Simulation summary

At the LAK on r2SCAN geometries level, Sn-doped cubic BN (F-43m) with 6.25% of the B sites substituted (5.3×10²¹ cm⁻³) (without spin-orbit coupling, periodic arrangement of neutral dopant atoms, undoped bulk r2SCAN cell dimensions) (remark: not checked against measurements) shows an E_F − E_C (rigid-band approximation, undoped host at the same electron concentration) of 1.097 eV and a rigid-band DOS at E_F of the host at the same n-type carrier concentration of 8.2e+21 per eV per cm³. At the DFT (r2SCAN) level, R3m InGaZnO₄ with 25% of the Zn atoms replaced by B (3.1×10²¹ cm⁻³) (crystal with separate Ga and Zn layers, neutral dopants in a periodic supercell, undoped r2SCAN lattice parameters, C_s site symmetry, without SOC) (remark: not checked against measurements; the host is distorted throughout the cell; another form is close in energy, and other methods may prefer it) shows an E_F − E_C (rigid-band approximation, undoped host at the same electron concentration) of 1.979 eV and a rigid-band DOS at E_F of the host at the same n-type carrier concentration of 3.4e+21 per eV per cm³. According to TASK on r2SCAN geometries, Ti-doped Zn₂SnO₄ (P₄₁₂₂), 12.5% Ti_Zn, 3.1×10²¹ cm⁻³ (periodic neutral impurity centers, 6 O in the first coordination shell, pristine r2SCAN lattice vectors, non-SOC calculation) (remark: not checked against measurements; dopant states pin the Fermi level, so the carrier count is an estimate) has an E_F − E_C (rigid-band approximation, undoped host at the same electron concentration) of 1.522 eV and a rigid-band DOS at E_F of the host at the same n-type carrier concentration of 2.9e+21 per eV per cm³. At the DFT (r2SCAN) level, Al-doped wurtzite CdS (P6₃mc) with Al on 2.78% of the Cd sites (5.5×10²⁰ cm⁻³) (ordered neutral dopants, r2SCAN+rVV10 lattice parameters of the pristine host, spin-orbit coupling neglected) (remark: not checked against measurements) shows an E_F − E_C (rigid-band approximation, undoped host at the same electron concentration) of 0.946 eV and a rigid-band DOS at E_F of the host at the same n-type carrier concentration of 1.3e+21 per eV per cm³. According to HSE06 on r2SCAN geometries, cubic SrTiO3 (Pm-3m) with W on 12.5% of the Ti sites (2.1×10²¹ cm⁻³) (periodic array of neutral dopants, at the undoped r2SCAN lattice, no spin-orbit coupling) (remark: not checked against measurements) has a Fermi level relative to the conduction band minimum of the undoped host at the same electron concentration with a jellium background of 0.397 eV. According to LAK on r2SCAN geometries, R3m-structured InGaZnO₄ with 4.9×10²⁰ Zr atoms per cubic centimeter in place of 4% of its Zn atoms (non-SOC calculation, crystal with distinct Ga and Zn layers, ordered array of charge-neutral dopants, undoped lattice constants from r2SCAN) (remark: not checked against measurements) has a Fermi level relative to the conduction band minimum of the undoped host at the same electron concentration with a jellium background of 1.109 eV. At the TASK on r2SCAN geometries level, O-doped cubic BN (F-43m) with 6.25% of the N sites substituted (5.3×10²¹ cm⁻³) (without spin-orbit coupling, periodic arrangement of neutral dopant atoms, undoped bulk r2SCAN cell dimensions) (remark: not checked against measurements; the Fermi level is uncertain) shows a height of the Fermi level above the conduction band bottom of 0.846 eV. According to TASK on r2SCAN geometries, Si3Ge (P-4m2) with Bi on 3.12% of the Ge sites (3.8×10²⁰ cm⁻³) (ordered alloy, periodic array of neutral dopants, at the undoped r2SCAN lattice, no spin-orbit coupling) (remark: not checked against measurements; the sampled k-points may miss some valleys) has a Fermi level relative to the conduction band minimum of the undoped host at the same electron concentration with a jellium background of 0.350 eV. According to LAK on r2SCAN geometries, GaP:Se (F-43m, [Se] = 1.5×10²¹ cm⁻³, 6.25% of the P sublattice) (without spin-orbit coupling, periodic arrangement of neutral dopant atoms, undoped bulk r2SCAN cell dimensions) (remark: not checked against measurements) has an E_F − E_C (rigid-band approximation, undoped host at the same electron concentration) of 0.308 eV and a rigid-band DOS at E_F of the host at the same n-type carrier concentration of 9.9e+21 per eV per cm³. According to TASK on r2SCAN geometries, R3m InGaZnO₄ with 11.1% of the Ga atoms replaced by Ta (1.4×10²¹ cm⁻³) (crystal with separate Ga and Zn layers, neutral dopants in a periodic supercell, undoped r2SCAN lattice parameters, C_s site symmetry, without SOC) (remark: not checked against measurements; another form is close in energy, and other methods may prefer it) has a Fermi level relative to the conduction band minimum of the undoped host at the same electron concentration with a jellium background of 1.814 eV. According to DFT (r2SCAN), AlAs:Si (F-43m, N_Si = 3.4×10²⁰ cm⁻³, 1.56% of Al sites) (without spin-orbit coupling, periodic arrangement of neutral dopant atoms, undoped bulk r2SCAN cell dimensions) (remark: not checked against measurements) has a Fermi level relative to the conduction band minimum of the undoped host at the same electron concentration with a jellium background of 0.219 eV. At the LAK on r2SCAN geometries level, CdTe (F-43m) with Al on 6.25% of the Cd sites (9.0×10²⁰ cm⁻³) (periodic array of neutral dopants, at the undoped r2SCAN+rVV10 lattice, no spin-orbit coupling) (remark: not checked against measurements; the sampled k-points may miss some valleys) shows a Fermi level relative to the conduction band minimum of the undoped host at the same electron concentration with a jellium background of 1.094 eV. At the LAK on r2SCAN geometries level, ZnO (P63mc) at a doping level of 1.2×10²¹ cm⁻³ (2.78% substitution of Zn by P) (q = 0 dopants in a periodic supercell, undoped-host r2SCAN lattice parameters, site symmetry C_s, scalar-relativistic) (remark: not checked against measurements; another form is close in energy, and other methods may prefer it) shows a Fermi level relative to the conduction band minimum of the undoped host at the same electron concentration with a jellium background of 1.185 eV. According to TASK on r2SCAN geometries, AlAs:S (F-43m, [S] = 1.4×10²¹ cm⁻³, 6.25% of the As sublattice) (without spin-orbit coupling, periodic arrangement of neutral dopant atoms, undoped bulk r2SCAN cell dimensions) (remark: not checked against measurements) has a height of the Fermi level above the conduction band bottom of 0.533 eV. According to TASK on r2SCAN geometries, bromine-doped cubic ZnS (space group F-43m), 3.12% S-site substitution, 8.0×10²⁰ cm⁻³ (without spin-orbit coupling, periodic arrangement of neutral dopant atoms, undoped bulk r2SCAN cell dimensions) (remark: not checked against measurements) has an E_F − E_C (rigid-band approximation, undoped host at the same electron concentration) of 0.859 eV and a rigid-band DOS at E_F of the host at the same n-type carrier concentration of 4.5e+21 per eV per cm³. At the TASK on r2SCAN geometries level, GaP:Se (F-43m, N_Se = 7.7×10²⁰ cm⁻³, 3.12% of P sites) (without spin-orbit coupling, periodic arrangement of neutral dopant atoms, undoped bulk r2SCAN cell dimensions) (remark: not checked against measurements; the sampled k-points may miss some valleys) shows a height of the Fermi level above the conduction band bottom of 0.236 eV. At the TASK on r2SCAN geometries level, Se-doped 3C-SiC (F-43m, 7.6×10²⁰ cm⁻³, 1.56% of C sites substituted) (without spin-orbit coupling, periodic arrangement of neutral dopant atoms, undoped bulk r2SCAN cell dimensions) (remark: not checked against measurements) shows a Fermi level relative to the conduction band minimum of the undoped host at the same electron concentration with a jellium background of 0.691 eV. According to LAK on r2SCAN+rVV10 geometries, 2H-MoTe2 (P63/mmc) with Br on 1.56% of the Te sites (4.1×10²⁰ cm⁻³) (bulk layered crystal, periodic array of neutral dopants, at the undoped r2SCAN+rVV10 lattice, site symmetry 3m, no spin-orbit coupling) (remark: not checked against measurements; another form is close in energy, and other methods may prefer it; the sampled k-points may miss some valleys) has a Fermi level relative to the conduction band minimum of the undoped host at the same electron concentration with a jellium background of 0.106 eV. At the LAK on r2SCAN geometries level, Te-doped Si₃Ge (P-4m2, 0.521% of Si sites substituted, 1.9×10²⁰ cm⁻³) (ordered alloy, neutral dopants (periodic supercell), site neighbored by 2 Si and 2 Ge, pristine r2SCAN lattice, site symmetry mm2, spin-orbit coupling excluded) (remark: not checked against measurements; another form is close in energy, and other methods may prefer it; the sampled k-points may miss some valleys) shows a Fermi level relative to the conduction band minimum of the undoped host at the same electron concentration with a jellium background of 0.200 eV. At the TASK on r2SCAN geometries level, O-doped InN (P63mc, 1.39% of N sites substituted, 4.5×10²⁰ cm⁻³) (without spin-orbit coupling, periodic arrangement of neutral dopant atoms, undoped bulk r2SCAN cell dimensions) (remark: not checked against measurements) shows an E_F − E_C (rigid-band approximation, undoped host at the same electron concentration) of 1.173 eV and a rigid-band DOS at E_F of the host at the same n-type carrier concentration of 9.7e+20 per eV per cm³. According to HSE06 on r2SCAN geometries, BAs:Ge (F-43m, [Ge] = 1.1×10²¹ cm⁻³, 3.12% of the B sublattice) (without spin-orbit coupling, periodic arrangement of neutral dopant atoms, undoped bulk r2SCAN cell dimensions) (remark: not checked against measurements) has an E_F − E_C (rigid-band approximation, undoped host at the same electron concentration) of 0.307 eV and a rigid-band DOS at E_F of the host at the same n-type carrier concentration of 6.7e+21 per eV per cm³. At the DFT (r2SCAN) level, ZnO (P63mc) at a doping level of 1.2×10²¹ cm⁻³ (2.78% substitution of Zn by Bi) (without spin-orbit coupling, periodic arrangement of neutral dopant atoms, undoped bulk r2SCAN cell dimensions) (remark: not checked against measurements) shows a Fermi level relative to the conduction band minimum of the undoped host at the same electron concentration with a jellium background of 1.222 eV. At the LAK on r2SCAN geometries level, AlP:Sn (F-43m, N_Sn = 3.8×10²⁰ cm⁻³, 1.56% of Al sites) (without spin-orbit coupling, periodic arrangement of neutral dopant atoms, undoped bulk r2SCAN cell dimensions) (remark: not checked against measurements) shows a Fermi level relative to the conduction band minimum of the undoped host at the same electron concentration with a jellium background of 0.214 eV. At the LAK on r2SCAN geometries level, ZnTe (F-43m) with Br on 6.25% of the Te sites (1.1×10²¹ cm⁻³) (periodic array of neutral dopants, at the undoped r2SCAN+rVV10 lattice, no spin-orbit coupling) (remark: not checked against measurements; the Fermi level is uncertain; the sampled k-points may miss some valleys) shows a height of the Fermi level above the conduction band bottom of 0.698 eV. According to TASK on r2SCAN geometries, MgZnO₂ (Pmc2₁) with Hf replacing 3.12% of the Mg atoms, a dopant density of 6.6×10²⁰ cm⁻³ (ordered alloy, neutral dopants in a periodic supercell, undoped r2SCAN lattice parameters, without SOC) (remark: not checked against measurements) has a Fermi level relative to the conduction band minimum of the undoped host at the same electron concentration with a jellium background of 1.033 eV. At the LAK on r2SCAN geometries level, chlorine-doped cubic SrTiO₃ (space group Pm-3m), 1.23% O-site substitution, 6.2×10²⁰ cm⁻³ (without spin-orbit coupling, periodic arrangement of neutral dopant atoms, undoped bulk r2SCAN cell dimensions) (remark: not checked against measurements; forms that distort the whole host were lower) shows a height of the Fermi level above the conduction band bottom of 0.113 eV. At the DFT (r2SCAN) level, GaAlAs2 (P-4m2) with Si on 6.25% of the Al sites (6.8×10²⁰ cm⁻³) (ordered alloy, periodic array of neutral dopants, at the undoped r2SCAN lattice, no spin-orbit coupling) (remark: not checked against measurements; the sampled k-points may miss some valleys) shows a Fermi level relative to the conduction band minimum of the undoped host at the same electron concentration with a jellium background of 0.434 eV. At the HSE06 on r2SCAN+rVV10 geometries level, γ-InSe (R3m) doped with Cl on 3.12% of the Se sites (5.3×10²⁰ cm⁻³) (bulk layered crystal, periodic array of neutral dopants, site bound to 3 In within the top half of its layer (z axis), at the pristine r2SCAN+rVV10 lattice, spin-orbit coupling not included) (remark: not checked against measurements) shows an E_F − E_C (rigid-band approximation, undoped host at the same electron concentration) of 0.804 eV and a rigid-band DOS at E_F of the host at the same n-type carrier concentration of 4.6e+21 per eV per cm³. At the TASK on r2SCAN geometries level, MgZnO₂ (Pmc2₁) with Al replacing 3.12% of the Mg atoms, a dopant density of 6.6×10²⁰ cm⁻³ (ordered alloy, neutral dopants in a periodic supercell, undoped r2SCAN lattice parameters, without SOC) (remark: not checked against measurements) shows a height of the Fermi level above the conduction band bottom of 0.684 eV. At the HSE06 on r2SCAN geometries level, aluminum-doped cubic ZnS (space group F-43m), 3.12% Zn-site substitution, 8.0×10²⁰ cm⁻³ (without spin-orbit coupling, periodic arrangement of neutral dopant atoms, undoped bulk r2SCAN cell dimensions) (remark: not checked against measurements) shows an E_F − E_C (rigid-band approximation, undoped host at the same electron concentration) of 1.032 eV and a rigid-band DOS at E_F of the host at the same n-type carrier concentration of 2.6e+21 per eV per cm³. At the LAK on r2SCAN geometries level, fluorine-doped In₂O₃ (Ia-3) containing 4.8×10²⁰ cm⁻³ of substitutional F_O (1.04% of that sublattice) (without spin-orbit coupling, periodic arrangement of neutral dopant atoms, undoped bulk r2SCAN cell dimensions) (remark: not checked against measurements) shows an E_F − E_C (rigid-band approximation, undoped host at the same electron concentration) of 0.813 eV and a rigid-band DOS at E_F of the host at the same n-type carrier concentration of 1.1e+21 per eV per cm³. According to TASK on r2SCAN geometries, Se-substituted 3C-SiC (F-43m) at a doping level of 1.5×10²¹ atoms/cm³ (3.12% of C lattice positions) (without spin-orbit coupling, periodic arrangement of neutral dopant atoms, undoped bulk r2SCAN cell dimensions) (remark: not checked against measurements) has a Fermi level relative to the conduction band minimum of the undoped host at the same electron concentration with a jellium background of 1.041 eV.